First-principles data

According to DFT-PBE, Sn3PbS4 (Pm-3m) has a crystallographic density D_x of 5.619 g/cm³, a ⟨d_NN⟩ of 2.945 angstrom, a length of lattice vector a of 5.890 angstrom, an average distance from Pb to its 6 nearest neighbors of 2.945 angstrom and an average distance from Sn to its 6 nearest neighbors of 2.945 angstrom. At the DFT-PBEsol level, a neutral vacant Zr site in HfZrCN (#123) (periodic cell with 32 atoms) shows an average outward breathing displacement of the defect's nearest neighbours of 0.091 angstrom and a greatest distance moved by any host atom of 0.096 angstrom. At the DFT-PBEsol level, a (001)-oriented Ruddlesden-Popper Ba2SnO4 surface (#139) (thickness t = 19.9 Å) shows a ⟨d_NN⟩ of 2.250 angstrom, a distance between the top and bottom atomic planes of the slab of 17.39 angstrom and a shortest nearest-neighbor distance of 2.048 angstrom. According to r2SCAN+rVV10, substitutional Cr on the Mo site in WMoPt2 (#25) (1 of 8 replaced) has a mean density of states in a window of roughly ±0.4 eV centred on E_F of 0.603 states/eV per atom. According to DFT-PBEsol, Zr3NbC4 (R-3m) has a length of lattice vector a of 3.259 angstrom and a c-axis lattice parameter of 31.99 angstrom. According to DFT-PBE, the (100) surface of SrSi (Cmcm) (9.4 Å film) has a calculated bandgap energy of 0.0 eV. At the DFT (LDA) level, a 2D sheet of ZnWO4 (#15) (1 ML) shows a conduction band minimum below the vacuum level of 4.3 eV. According to PET-OMat-S (machine-learned potential), a (110)-oriented ZrTaC2 surface (#123) (thickness t = 6.9 Å) has a surface energy of 1.4 J/m2.